Relaxed structures from a DFT study of Co substituting for Ru at the coincidence interface of RuAl(110) with Ti-terminated TiN(111)

They can include metastable forms and reference structures, such as a clean host or a free molecule. Learned potentials proposed many of the starting structures, and made any amorphous part.

A periodic cell (Al78CoN63Ru77Ti84, net moment 0.4 μB), relaxed in r2SCAN with the first 68 atoms held:
303
Lattice="-2.9827 8.4365 0 -17.8964 -4.2182 0 0.049 0.2962 22.4024" pbc="T T T"
N -12.57 -0.913 18.349
N -15.535 -0.338 18.343
N -14.607 4.693 18.337
N -14.542 -3.151 18.364
N -17.485 -2.55 18.403
N -9.612 -1.518 18.416
N -18.515 0.248 18.357
N -7.617 0.705 18.439
N -10.617 1.309 18.4
N -13.598 1.882 18.378
N -16.556 2.457 18.387
N -19.497 3.048 18.406
N -8.658 3.514 18.415
N -11.647 4.104 18.364
N -3.623 5.074 18.389
N -6.622 5.694 18.447
N -4.571 7.875 18.431
N -4.587 0.071 18.464
N -2.596 2.283 18.455
N -5.631 2.909 18.454
N -9.627 6.313 18.472
Ti -12.896 -2.577 19.523
Ti -15.791 -1.997 19.533
Ti -11.995 2.434 19.497
Ti -0.883 2.808 19.515
Ti -14.958 3.036 19.514
Ti -12.997 5.222 19.54
Ti -4.922 6.165 19.546
Ti -7.98 -0.923 19.558
Ti -10.929 -0.317 19.562
Ti -13.887 0.222 19.587
Ti -2.849 0.608 19.623
Ti -16.855 0.752 19.596
Ti -5.904 1.201 19.615
Ti -8.972 1.828 19.593
Ti -3.946 3.429 19.582
Ti -17.883 3.623 19.553
Ti -7.011 4.033 19.61
Ti -10.038 4.619 19.611
Ti -1.94 5.539 19.564
Ti -7.95 6.827 19.589
Ti -2.895 8.449 19.572
Ru -15.34 4.634 21.64
Ru -18.453 4.808 21.649
Ru -12.335 0.42 21.672
Ru -9.36 0.365 21.673
Ru -15.378 0.53 21.69
Ru -18.414 0.641 21.697
Ru -0.652 0.641 21.748
Ru -12.19 4.625 21.726
Ru -3.452 4.836 21.716
Ru -6.486 0.363 21.788
Ru -9.165 4.659 21.817
Ru -6.302 4.822 21.774
Al -10.859 -1.746 21.929
Al -13.932 -1.593 21.899
Al -17.003 -1.483 21.92
Ru -3.638 0.549 21.852
Al -13.752 2.548 21.922
Al -10.732 2.527 21.921
Al -16.845 2.63 21.941
Al -7.798 2.546 21.99
Al -4.996 2.647 22.024
Al -2.088 2.718 21.974
Al -19.919 2.755 21.967
Al -10.791 6.669 22.092
Al -4.99 6.977 22.1
Al -7.888 6.814 22.215
Al -16.956 -3.951 1.537
Ru -15.448 -1.878 1.535
Ru -12.425 -1.934 1.528
Al -16.937 0.247 1.507
Al -13.91 0.189 1.492
Al -10.909 0.158 1.51
Ru -15.4 2.311 1.542
Al -16.919 4.436 1.49
Al -13.89 4.382 1.506
Al -2.032 4.486 1.545
Ru -9.43 -1.96 1.603
Ru -18.444 -1.839 1.586
Al -7.957 0.176 1.603
Al -2.044 0.271 1.627
Ru -12.386 2.274 1.556
Ru -9.416 2.28 1.601
Ru -6.463 2.313 1.646
Ru -18.427 2.364 1.562
Ru -3.511 2.357 1.634
Al -10.886 4.367 1.6
Al -4.967 4.455 1.623
Ru -3.509 6.602 1.639
Al -5.016 0.221 1.679
Al -7.903 4.407 1.664
Ru -9.441 6.495 1.736
Ru -6.46 6.569 1.741
Al -13.928 -1.901 3.648
Ru -18.421 0.226 3.646
Ru -15.426 0.212 3.606
Ru -12.422 0.198 3.615
Ru -18.407 4.442 3.636
Ru -15.417 4.421 3.622
Al -16.924 -1.888 3.68
Al -10.939 -1.911 3.684
Ru -9.444 0.197 3.676
Ru -6.476 0.207 3.749
Ru -0.512 0.234 3.702
Al -19.897 2.339 3.726
Al -16.922 2.325 3.663
Al -13.92 2.31 3.66
Al -10.927 2.309 3.707
Al -2.01 2.334 3.743
Ru -12.432 4.408 3.667
Ru -9.443 4.417 3.735
Ru -3.488 4.449 3.71
Ru -3.493 0.226 3.757
Al -7.953 2.317 3.763
Al -4.978 2.329 3.783
Ru -6.456 4.435 3.753
Al -10.956 6.527 3.781
Al -7.956 6.541 3.84
Al -4.963 6.554 3.813
Al -16.928 0.201 5.704
Al -13.935 0.212 5.676
Al -10.933 0.227 5.734
Al -16.914 4.426 5.738
Ru -18.396 -1.929 5.834
Ru -15.42 -1.911 5.764
Ru -12.431 -1.889 5.767
Ru -9.463 -1.879 5.838
Al -7.966 0.23 5.831
Al -1.974 0.204 5.847
Ru -18.406 2.308 5.808
Ru -15.435 2.318 5.762
Ru -12.448 2.337 5.78
Ru -9.458 2.347 5.848
Al -19.889 4.419 5.783
Al -13.938 4.438 5.754
Al -10.964 4.446 5.808
Al -1.995 4.418 5.79
Al -4.976 0.219 5.871
Ru -6.471 2.334 5.895
Ru -3.476 2.31 5.886
Al -7.969 4.446 5.854
Al -4.965 4.43 5.852
Ru -6.459 6.545 5.91
Ru -3.47 6.546 5.887
Ru -9.467 6.557 5.899
Al -13.896 -1.904 7.834
Ru -15.435 0.186 7.774
Ru -12.451 0.259 7.777
Al -16.875 -1.961 7.888
Al -10.951 -1.859 7.91
Ru -18.384 0.149 7.874
Co -0.459 0.156 7.916
Ru -9.475 0.278 7.91
Al -16.929 2.302 7.892
Al -13.991 2.349 7.85
Al -11.004 2.387 7.913
Ru -18.414 4.397 7.883
Ru -15.436 4.44 7.87
Ru -12.476 4.474 7.914
Ru -3.425 0.192 7.981
Ru -6.473 0.251 7.987
Al -19.87 2.28 7.966
Al -4.963 2.316 8.024
Al -1.94 2.255 7.978
Al -7.995 2.372 8.007
Ru -6.484 4.445 7.967
Ru -3.461 4.395 7.951
Ru -9.502 4.481 7.956
Al -4.936 6.519 8.003
Al -10.979 6.597 8.003
Al -7.974 6.566 8.019
Al -13.958 0.235 9.698
Al -16.862 0.068 9.818
Al -11.05 0.381 9.82
Al -19.774 4.326 9.927
Al -1.922 4.294 9.944
Al -16.854 4.403 9.888
Al -14.044 4.504 9.924
Al -1.828 0.095 9.967
Al -4.916 0.205 10.013
Al -7.994 0.359 9.983
Al -4.991 4.418 9.97
Al -11.107 4.522 9.992
Al -8.081 4.503 9.989
Ru -18.219 -2.048 10.136
Ru -15.231 -1.937 10.055
Ru -12.377 -1.75 10.123
Ru -15.544 2.227 10.143
Ru -12.678 2.39 10.097
Ru -9.496 -1.75 10.241
Ru -18.399 2.215 10.192
Ru -9.647 2.423 10.186
Ru -3.425 6.414 10.202
Ru -6.451 6.522 10.218
Ru -9.5 6.63 10.241
Ru -3.377 2.239 10.26
Ru -6.494 2.415 10.272
Ti -12.949 -2.585 12.297
Ti -16.002 -1.991 12.29
Ti -13.884 0.229 12.323
Ti -11.798 2.436 12.303
Ti -1.042 2.827 12.333
Ti -14.825 3.022 12.304
Ti -17.891 3.625 12.331
Ti -12.864 5.225 12.32
Ti -1.999 5.732 12.348
Ti -4.982 6.301 12.318
Ti -7.948 6.832 12.324
Ti -7.924 -1.066 12.35
Ti -10.872 -0.459 12.354
Ti -3.059 0.613 12.372
Ti -16.911 0.895 12.369
Ti -5.956 1.193 12.389
Ti -8.838 1.831 12.373
Ti -3.953 3.426 12.36
Ti -6.878 4.017 12.398
Ti -9.841 4.62 12.415
Ti -3.057 8.463 12.395
N -14.267 -1.452 13.448
N -12.209 0.741 13.441
N -11.236 -2.087 13.473
N -17.264 -0.819 13.476
N -9.241 0.135 13.497
N -1.367 1.169 13.505
N -15.212 1.361 13.468
N -4.309 1.766 13.546
N -18.214 1.981 13.523
N -10.188 2.951 13.548
N -13.178 3.54 13.498
N -2.337 4.005 13.504
N -16.206 4.146 13.46
N -5.28 4.595 13.525
N -19.241 4.771 13.456
N -8.237 5.172 13.534
N -11.218 5.745 13.513
N -6.282 -0.471 13.563
N -7.228 2.361 13.575
N -3.321 6.806 13.553
N -6.3 7.391 13.568
Ti -14.586 -3.135 14.642
Ti -17.563 -2.52 14.682
Ti -9.572 -1.546 14.699
Ti -12.572 -0.932 14.672
Ti -15.572 -0.323 14.667
Ti -18.567 0.299 14.698
Ti -7.612 0.675 14.742
Ti -10.568 1.274 14.69
Ti -13.54 1.861 14.656
Ti -2.641 2.295 14.716
Ti -16.533 2.491 14.677
Ti -19.524 3.113 14.705
Ti -11.564 4.092 14.723
Ti -14.566 4.699 14.672
Ti -3.638 5.132 14.713
Ti -6.614 5.708 14.723
Ti -9.575 6.295 14.73
Ti -4.63 7.931 14.744
Ti -4.638 0.083 14.767
Ti -5.605 2.892 14.757
Ti -8.57 3.497 14.764
N -12.906 -2.606 15.906
N -15.883 -2.005 15.92
N -10.92 -0.392 15.933
N -13.902 0.206 15.908
N -16.88 0.806 15.926
N -11.911 2.413 15.933
N -14.894 3.013 15.915
N -17.874 3.625 15.93
N -12.908 5.235 15.935
N -7.932 -0.991 15.979
N -2.97 0.623 15.99
N -5.947 1.224 16.005
N -8.927 1.82 15.977
N -0.976 2.822 15.952
N -3.962 3.429 15.981
N -6.942 4.041 15.998
N -9.924 4.641 15.98
N -1.97 5.636 15.955
N -4.956 6.248 15.985
N -7.934 6.848 16.004
N -2.964 8.451 15.957
Ti -14.213 -1.466 17.144
Ti -13.265 3.557 17.148
Ti -11.24 -2.058 17.171
Ti -17.205 -0.876 17.166
Ti -6.281 -0.45 17.24
Ti -9.28 0.164 17.213
Ti -12.26 0.759 17.182
Ti -1.291 1.14 17.226
Ti -15.222 1.345 17.189
Ti -18.197 1.921 17.197
Ti -7.27 2.355 17.24
Ti -10.272 2.962 17.189
Ti -2.312 3.941 17.206
Ti -16.231 4.162 17.155
Ti -5.303 4.564 17.236
Ti -19.194 4.759 17.192
Ti -11.268 5.78 17.223
Ti -3.269 6.754 17.213
Ti -6.265 7.377 17.245
Ti -4.267 1.753 17.27
Ti -8.296 5.193 17.258

A periodic cell (Al78CoN63Ru77Ti84, net moment 0.1 μB), relaxed in r2SCAN with the first 68 atoms held:
303
Lattice="-2.9827 8.4365 0 -17.8964 -4.2182 0 0.049 0.2962 22.4024" pbc="T T T"
N -12.57 -0.913 18.349
N -15.535 -0.338 18.343
N -14.607 4.693 18.337
N -14.542 -3.151 18.364
N -17.485 -2.55 18.403
N -9.612 -1.518 18.416
N -18.515 0.248 18.357
N -7.617 0.705 18.439
N -10.617 1.309 18.4
N -13.598 1.882 18.378
N -16.556 2.457 18.387
N -19.497 3.048 18.406
N -8.658 3.514 18.415
N -11.647 4.104 18.364
N -3.623 5.074 18.389
N -6.622 5.694 18.447
N -4.571 7.875 18.431
N -4.587 0.071 18.464
N -2.596 2.283 18.455
N -5.631 2.909 18.454
N -9.627 6.313 18.472
Ti -12.896 -2.577 19.523
Ti -15.791 -1.997 19.533
Ti -11.995 2.434 19.497
Ti -0.883 2.808 19.515
Ti -14.958 3.036 19.514
Ti -12.997 5.222 19.54
Ti -4.922 6.165 19.546
Ti -7.98 -0.923 19.558
Ti -10.929 -0.317 19.562
Ti -13.887 0.222 19.587
Ti -2.849 0.608 19.623
Ti -16.855 0.752 19.596
Ti -5.904 1.201 19.615
Ti -8.972 1.828 19.593
Ti -3.946 3.429 19.582
Ti -17.883 3.623 19.553
Ti -7.011 4.033 19.61
Ti -10.038 4.619 19.611
Ti -1.94 5.539 19.564
Ti -7.95 6.827 19.589
Ti -2.895 8.449 19.572
Ru -15.34 4.634 21.64
Ru -18.453 4.808 21.649
Ru -12.335 0.42 21.672
Ru -9.36 0.365 21.673
Ru -15.378 0.53 21.69
Ru -18.414 0.641 21.697
Ru -0.652 0.641 21.748
Ru -12.19 4.625 21.726
Ru -3.452 4.836 21.716
Ru -6.486 0.363 21.788
Ru -9.165 4.659 21.817
Ru -6.302 4.822 21.774
Al -10.859 -1.746 21.929
Al -13.932 -1.593 21.899
Al -17.003 -1.483 21.92
Ru -3.638 0.549 21.852
Al -13.752 2.548 21.922
Al -10.732 2.527 21.921
Al -16.845 2.63 21.941
Al -7.798 2.546 21.99
Al -4.996 2.647 22.024
Al -2.088 2.718 21.974
Al -19.919 2.755 21.967
Al -10.791 6.669 22.092
Al -4.99 6.977 22.1
Al -7.888 6.814 22.215
Al -16.954 -3.949 1.535
Ru -15.447 -1.877 1.535
Ru -12.424 -1.932 1.528
Al -16.937 0.248 1.509
Al -13.91 0.19 1.493
Al -10.908 0.159 1.511
Ru -15.399 2.311 1.542
Al -16.919 4.438 1.489
Al -13.889 4.383 1.505
Al -2.03 4.487 1.546
Ru -9.429 -1.959 1.603
Ru -18.444 -1.837 1.587
Al -7.957 0.178 1.603
Al -2.044 0.272 1.625
Ru -12.386 2.275 1.557
Ru -9.415 2.281 1.6
Ru -6.462 2.315 1.647
Ru -18.425 2.364 1.56
Ru -3.51 2.359 1.634
Al -10.885 4.368 1.6
Al -4.965 4.456 1.625
Ru -3.508 6.603 1.639
Al -5.016 0.222 1.678
Al -7.902 4.408 1.665
Ru -9.441 6.496 1.736
Ru -6.46 6.569 1.741
Al -13.927 -1.899 3.647
Ru -15.425 0.214 3.609
Ru -12.421 0.2 3.617
Ru -18.404 4.442 3.634
Ru -15.414 4.424 3.619
Al -16.922 -1.886 3.681
Al -10.937 -1.909 3.685
Ru -18.42 0.229 3.653
Ru -9.443 0.199 3.677
Ru -6.476 0.209 3.748
Ru -0.508 0.236 3.695
Al -19.892 2.342 3.724
Al -16.919 2.328 3.661
Al -13.92 2.312 3.661
Al -10.925 2.311 3.707
Al -2.006 2.335 3.745
Ru -12.43 4.411 3.666
Ru -9.441 4.419 3.735
Ru -3.483 4.45 3.715
Ru -3.492 0.228 3.754
Al -7.952 2.319 3.763
Al -4.977 2.331 3.782
Ru -6.453 4.438 3.755
Al -10.955 6.53 3.781
Al -7.956 6.544 3.839
Al -4.96 6.556 3.812
Al -16.933 0.204 5.715
Al -13.935 0.217 5.68
Al -10.934 0.231 5.737
Al -16.911 4.428 5.733
Al -13.935 4.44 5.75
Ru -18.391 -1.893 5.838
Ru -15.414 -1.904 5.762
Ru -12.429 -1.886 5.767
Ru -9.461 -1.876 5.84
Al -7.966 0.233 5.832
Al -1.975 0.211 5.834
Ru -18.4 2.295 5.816
Ru -15.438 2.32 5.763
Ru -12.446 2.342 5.779
Ru -9.456 2.35 5.848
Al -19.876 4.426 5.773
Al -10.961 4.449 5.808
Al -1.977 4.417 5.807
Al -4.976 0.223 5.869
Ru -6.47 2.337 5.895
Ru -3.475 2.317 5.883
Al -7.966 4.449 5.857
Al -4.962 4.432 5.857
Ru -6.459 6.547 5.908
Ru -3.458 6.529 5.873
Ru -9.465 6.561 5.9
Al -13.894 -1.896 7.835
Ru -15.462 0.191 7.776
Ru -12.455 0.264 7.781
Al -13.991 2.35 7.848
Al -16.871 -1.94 7.883
Al -10.95 -1.852 7.911
Co -18.378 0.152 7.859
Ru -0.456 0.163 7.928
Ru -9.475 0.283 7.912
Al -16.934 2.29 7.889
Al -11.003 2.391 7.913
Ru -18.377 4.397 7.88
Ru -15.427 4.445 7.864
Ru -12.474 4.479 7.913
Ru -3.448 0.202 7.978
Ru -6.474 0.257 7.988
Al -19.836 2.256 7.966
Al -4.959 2.324 8.024
Al -1.928 2.286 7.972
Al -7.994 2.377 8.008
Ru -6.478 4.447 7.972
Ru -3.422 4.393 7.953
Ru -9.499 4.485 7.957
Al -4.942 6.508 8.005
Al -10.978 6.602 8.004
Al -7.972 6.57 8.02
Al -13.965 0.243 9.696
Al -16.891 0.093 9.777
Al -11.05 0.387 9.822
Al -19.749 4.334 9.941
Al -1.881 4.304 9.919
Al -16.845 4.419 9.888
Al -14.044 4.51 9.923
Al -1.848 0.098 9.996
Al -4.909 0.214 10.017
Al -7.991 0.365 9.985
Al -4.98 4.424 9.967
Al -11.106 4.527 9.993
Al -8.082 4.506 9.989
Ru -18.204 -2.014 10.15
Ru -15.237 -1.92 10.053
Ru -12.377 -1.742 10.124
Ru -15.544 2.233 10.135
Ru -12.677 2.395 10.095
Ru -9.496 -1.745 10.242
Ru -18.379 2.211 10.162
Ru -9.646 2.428 10.187
Ru -3.412 6.409 10.212
Ru -6.454 6.521 10.223
Ru -9.499 6.636 10.242
Ru -3.363 2.258 10.259
Ru -6.49 2.422 10.274
Ti -12.949 -2.587 12.297
Ti -16.003 -1.994 12.292
Ti -13.883 0.226 12.321
Ti -11.798 2.435 12.302
Ti -1.05 2.82 12.338
Ti -14.824 3.019 12.301
Ti -17.892 3.623 12.328
Ti -12.864 5.224 12.32
Ti -2.003 5.733 12.342
Ti -4.982 6.302 12.317
Ti -7.95 6.832 12.326
Ti -7.926 -1.066 12.35
Ti -10.873 -0.46 12.354
Ti -3.065 0.612 12.382
Ti -16.912 0.88 12.355
Ti -5.96 1.193 12.39
Ti -8.84 1.831 12.374
Ti -3.955 3.426 12.358
Ti -6.879 4.017 12.398
Ti -9.842 4.62 12.416
Ti -3.058 8.464 12.4
N -14.267 -1.455 13.447
N -12.21 0.74 13.44
N -11.237 -2.088 13.473
N -17.265 -0.823 13.478
N -9.242 0.134 13.498
N -1.37 1.167 13.51
N -15.215 1.357 13.462
N -4.313 1.767 13.548
N -18.213 1.976 13.513
N -10.189 2.95 13.549
N -13.179 3.538 13.497
N -2.34 4.007 13.503
N -16.207 4.142 13.456
N -5.281 4.596 13.524
N -19.241 4.769 13.458
N -8.238 5.172 13.535
N -11.219 5.745 13.513
N -6.284 -0.471 13.565
N -7.23 2.361 13.576
N -3.321 6.804 13.554
N -6.302 7.391 13.571
Ti -14.587 -3.138 14.64
Ti -17.563 -2.523 14.684
Ti -9.574 -1.547 14.699
Ti -12.573 -0.934 14.672
Ti -15.572 -0.324 14.665
Ti -18.566 0.299 14.694
Ti -7.614 0.675 14.743
Ti -10.57 1.273 14.69
Ti -13.541 1.86 14.654
Ti -2.643 2.295 14.719
Ti -16.534 2.487 14.671
Ti -19.523 3.112 14.703
Ti -11.565 4.091 14.723
Ti -14.567 4.697 14.672
Ti -3.639 5.132 14.713
Ti -6.615 5.709 14.724
Ti -9.576 6.295 14.731
Ti -4.631 7.93 14.747
Ti -4.641 0.083 14.77
Ti -5.606 2.892 14.757
Ti -8.571 3.497 14.765
N -12.906 -2.608 15.906
N -15.883 -2.006 15.92
N -10.921 -0.392 15.933
N -13.902 0.205 15.907
N -16.88 0.805 15.924
N -11.912 2.413 15.933
N -14.895 3.011 15.913
N -17.873 3.623 15.928
N -12.91 5.234 15.935
N -7.934 -0.991 15.979
N -2.971 0.623 15.992
N -5.948 1.224 16.006
N -8.928 1.819 15.977
N -0.976 2.822 15.952
N -3.963 3.43 15.981
N -6.943 4.041 15.998
N -9.925 4.641 15.98
N -1.969 5.635 15.954
N -4.956 6.248 15.986
N -7.935 6.848 16.005
N -2.963 8.449 15.958
Ti -14.213 -1.466 17.144
Ti -13.266 3.556 17.148
Ti -11.241 -2.058 17.171
Ti -17.206 -0.876 17.166
Ti -6.282 -0.45 17.24
Ti -9.281 0.164 17.214
Ti -12.261 0.758 17.182
Ti -1.291 1.14 17.227
Ti -15.222 1.344 17.188
Ti -18.197 1.921 17.196
Ti -7.27 2.356 17.24
Ti -10.272 2.962 17.19
Ti -2.312 3.941 17.206
Ti -16.231 4.161 17.154
Ti -5.304 4.564 17.236
Ti -19.194 4.758 17.192
Ti -11.268 5.78 17.223
Ti -3.269 6.754 17.213
Ti -6.265 7.377 17.246
Ti -4.267 1.754 17.271
Ti -8.296 5.193 17.258

A periodic cell (Al78CoN63Ru77Ti84, net moment 0.4 μB), relaxed in r2SCAN with the first 68 atoms held:
303
Lattice="-2.9827 8.4365 0 -17.8964 -4.2182 0 0.049 0.2962 22.4024" pbc="T T T"
N -12.57 -0.913 18.349
N -15.535 -0.338 18.343
N -14.607 4.693 18.337
N -14.542 -3.151 18.364
N -17.485 -2.55 18.403
N -9.612 -1.518 18.416
N -18.515 0.248 18.357
N -7.617 0.705 18.439
N -10.617 1.309 18.4
N -13.598 1.882 18.378
N -16.556 2.457 18.387
N -19.497 3.048 18.406
N -8.658 3.514 18.415
N -11.647 4.104 18.364
N -3.623 5.074 18.389
N -6.622 5.694 18.447
N -4.571 7.875 18.431
N -4.587 0.071 18.464
N -2.596 2.283 18.455
N -5.631 2.909 18.454
N -9.627 6.313 18.472
Ti -12.896 -2.577 19.523
Ti -15.791 -1.997 19.533
Ti -11.995 2.434 19.497
Ti -0.883 2.808 19.515
Ti -14.958 3.036 19.514
Ti -12.997 5.222 19.54
Ti -4.922 6.165 19.546
Ti -7.98 -0.923 19.558
Ti -10.929 -0.317 19.562
Ti -13.887 0.222 19.587
Ti -2.849 0.608 19.623
Ti -16.855 0.752 19.596
Ti -5.904 1.201 19.615
Ti -8.972 1.828 19.593
Ti -3.946 3.429 19.582
Ti -17.883 3.623 19.553
Ti -7.011 4.033 19.61
Ti -10.038 4.619 19.611
Ti -1.94 5.539 19.564
Ti -7.95 6.827 19.589
Ti -2.895 8.449 19.572
Ru -15.34 4.634 21.64
Ru -18.453 4.808 21.649
Ru -12.335 0.42 21.672
Ru -9.36 0.365 21.673
Ru -15.378 0.53 21.69
Ru -18.414 0.641 21.697
Ru -0.652 0.641 21.748
Ru -12.19 4.625 21.726
Ru -3.452 4.836 21.716
Ru -6.486 0.363 21.788
Ru -9.165 4.659 21.817
Ru -6.302 4.822 21.774
Al -10.859 -1.746 21.929
Al -13.932 -1.593 21.899
Al -17.003 -1.483 21.92
Ru -3.638 0.549 21.852
Al -13.752 2.548 21.922
Al -10.732 2.527 21.921
Al -16.845 2.63 21.941
Al -7.798 2.546 21.99
Al -4.996 2.647 22.024
Al -2.088 2.718 21.974
Al -19.919 2.755 21.967
Al -10.791 6.669 22.092
Al -4.99 6.977 22.1
Al -7.888 6.814 22.215
Al -16.952 -3.952 1.535
Ru -15.445 -1.88 1.535
Ru -12.422 -1.936 1.527
Al -16.934 0.246 1.507
Al -13.907 0.187 1.492
Al -10.905 0.156 1.51
Ru -15.396 2.308 1.543
Al -16.915 4.435 1.49
Al -13.886 4.381 1.506
Al -2.03 4.484 1.544
Ru -9.427 -1.962 1.604
Ru -18.442 -1.841 1.588
Al -7.955 0.174 1.603
Al -2.044 0.269 1.625
Ru -12.383 2.272 1.557
Ru -9.414 2.279 1.599
Ru -6.462 2.312 1.646
Ru -18.424 2.362 1.561
Ru -3.51 2.356 1.634
Al -10.882 4.366 1.601
Al -4.967 4.453 1.623
Ru -3.508 6.6 1.64
Al -5.016 0.219 1.678
Al -7.903 4.405 1.666
Ru -9.439 6.493 1.734
Ru -6.46 6.566 1.741
Al -13.919 -1.904 3.646
Ru -18.417 0.224 3.647
Ru -15.419 0.208 3.607
Ru -12.415 0.195 3.614
Ru -18.4 4.439 3.635
Ru -15.408 4.418 3.621
Al -16.917 -1.891 3.68
Al -10.931 -1.914 3.686
Ru -9.439 0.195 3.675
Ru -6.474 0.204 3.747
Ru -0.507 0.231 3.695
Al -19.891 2.336 3.724
Al -16.913 2.322 3.662
Al -13.911 2.307 3.662
Al -10.92 2.306 3.708
Al -2.008 2.331 3.743
Ru -12.424 4.405 3.668
Ru -9.438 4.413 3.742
Ru -3.486 4.446 3.712
Ru -3.492 0.224 3.754
Al -7.951 2.314 3.764
Al -4.98 2.326 3.783
Ru -6.455 4.434 3.755
Al -10.949 6.524 3.783
Al -7.957 6.538 3.84
Al -4.964 6.551 3.812
Al -16.916 0.196 5.706
Al -13.921 0.211 5.677
Al -10.922 0.223 5.732
Al -16.898 4.421 5.737
Ru -18.389 -1.922 5.821
Ru -15.404 -1.913 5.761
Ru -12.42 -1.893 5.767
Ru -9.45 -1.885 5.842
Al -7.96 0.223 5.827
Al -1.981 0.2 5.835
Ru -18.393 2.301 5.805
Ru -15.423 2.314 5.762
Ru -12.431 2.336 5.784
Al -19.871 4.415 5.775
Al -13.922 4.434 5.754
Al -10.945 4.442 5.817
Al -1.989 4.41 5.794
Al -4.981 0.214 5.867
Ru -6.475 2.332 5.899
Ru -3.48 2.308 5.882
Ru -9.451 2.355 5.862
Al -7.974 4.441 5.863
Al -4.97 4.425 5.855
Ru -9.461 6.532 5.917
Ru -6.465 6.537 5.91
Ru -3.463 6.522 5.87
Al -13.876 -1.911 7.837
Ru -15.416 0.178 7.774
Ru -12.432 0.253 7.778
Al -13.971 2.341 7.848
Al -16.851 -1.96 7.892
Al -10.932 -1.866 7.91
Ru -18.372 0.146 7.878
Ru -0.456 0.151 7.928
Ru -9.464 0.278 7.907
Al -16.909 2.293 7.892
Al -10.979 2.392 7.911
Ru -18.366 4.39 7.882
Ru -15.407 4.434 7.87
Ru -12.429 4.469 7.914
Co -9.498 4.477 7.944
Ru -6.477 0.242 7.985
Ru -3.457 0.191 7.978
Al -19.849 2.262 7.97
Al -4.972 2.315 8.024
Al -1.948 2.263 7.98
Al -8.004 2.38 8.004
Ru -6.515 4.444 7.972
Ru -3.463 4.386 7.954
Al -4.952 6.502 8.005
Al -10.961 6.58 7.999
Al -7.987 6.551 8.017
Al -13.933 0.227 9.698
Al -16.836 0.062 9.819
Al -11.024 0.38 9.82
Al -19.743 4.323 9.942
Al -1.915 4.29 9.947
Al -16.827 4.392 9.891
Al -14.019 4.495 9.919
Al -1.852 0.09 9.995
Al -4.923 0.205 10.015
Al -7.99 0.358 9.98
Al -4.998 4.417 9.968
Al -11.083 4.522 9.982
Al -8.109 4.501 9.96
Ru -15.203 -1.947 10.065
Ru -12.351 -1.757 10.127
Ru -15.52 2.218 10.14
Ru -12.652 2.384 10.089
Ru -18.2 -2.034 10.168
Ru -9.476 -1.756 10.233
Ru -18.376 2.205 10.199
Ru -9.629 2.444 10.157
Ru -3.422 6.401 10.216
Ru -6.466 6.513 10.218
Ru -9.498 6.618 10.223
Ru -3.386 2.241 10.265
Ru -6.506 2.418 10.267
Ti -12.956 -2.582 12.298
Ti -16.008 -1.988 12.291
Ti -7.927 -1.065 12.347
Ti -13.892 0.23 12.324
Ti -11.802 2.436 12.303
Ti -1.046 2.826 12.342
Ti -14.829 3.024 12.303
Ti -17.896 3.63 12.332
Ti -12.868 5.228 12.32
Ti -2.003 5.736 12.348
Ti -4.986 6.304 12.315
Ti -7.952 6.834 12.325
Ti -10.88 -0.461 12.356
Ti -3.065 0.616 12.379
Ti -16.919 0.894 12.367
Ti -5.958 1.2 12.39
Ti -8.842 1.828 12.367
Ti -3.956 3.433 12.36
Ti -6.884 4.02 12.388
Ti -9.844 4.621 12.412
Ti -3.061 8.467 12.399
N -12.214 0.741 13.44
N -16.262 -3.662 13.46
N -11.24 -2.086 13.475
N -14.271 -1.45 13.451
N -17.268 -0.817 13.483
N -9.243 0.134 13.494
N -1.372 1.17 13.511
N -15.217 1.363 13.467
N -4.313 1.77 13.549
N -18.217 1.983 13.525
N -10.191 2.95 13.542
N -13.18 3.54 13.494
N -2.342 4.009 13.507
N -16.209 4.147 13.458
N -5.285 4.598 13.522
N -8.241 5.173 13.53
N -11.22 5.746 13.511
N -6.286 -0.469 13.559
N -7.234 2.363 13.57
N -3.325 6.808 13.556
N -6.305 7.393 13.569
Ti -14.589 -3.134 14.642
Ti -17.566 -2.52 14.687
Ti -9.574 -1.545 14.698
Ti -12.575 -0.931 14.673
Ti -15.575 -0.321 14.668
Ti -18.57 0.302 14.701
Ti -7.616 0.676 14.739
Ti -10.569 1.275 14.687
Ti -13.542 1.863 14.654
Ti -2.646 2.297 14.72
Ti -16.535 2.492 14.676
Ti -19.527 3.116 14.706
Ti -11.565 4.093 14.721
Ti -14.568 4.7 14.672
Ti -3.642 5.134 14.714
Ti -6.618 5.709 14.721
Ti -9.578 6.297 14.728
Ti -4.635 7.931 14.746
Ti -4.644 0.085 14.769
Ti -5.61 2.895 14.756
Ti -8.573 3.497 14.76
N -12.907 -2.605 15.907
N -15.885 -2.004 15.922
N -10.921 -0.391 15.933
N -13.903 0.207 15.909
N -16.882 0.807 15.927
N -11.912 2.414 15.931
N -14.895 3.013 15.914
N -17.875 3.626 15.931
N -12.91 5.235 15.935
N -7.934 -0.99 15.978
N -2.973 0.624 15.992
N -5.95 1.225 16.005
N -8.929 1.82 15.975
N -0.978 2.823 15.954
N -3.966 3.431 15.981
N -6.945 4.042 15.996
N -9.926 4.641 15.978
N -1.973 5.637 15.956
N -4.959 6.249 15.986
N -7.936 6.849 16.003
N -2.966 8.452 15.959
Ti -14.214 -1.465 17.144
Ti -13.266 3.557 17.148
Ti -11.241 -2.057 17.17
Ti -17.206 -0.875 17.167
Ti -6.282 -0.45 17.239
Ti -9.281 0.164 17.213
Ti -12.261 0.759 17.182
Ti -1.291 1.14 17.227
Ti -15.222 1.345 17.189
Ti -18.198 1.922 17.197
Ti -7.271 2.356 17.239
Ti -10.272 2.962 17.189
Ti -2.313 3.941 17.207
Ti -16.231 4.163 17.155
Ti -5.304 4.564 17.236
Ti -19.194 4.759 17.193
Ti -11.269 5.78 17.222
Ti -3.27 6.755 17.213
Ti -6.266 7.377 17.245
Ti -4.268 1.754 17.27
Ti -8.296 5.193 17.256
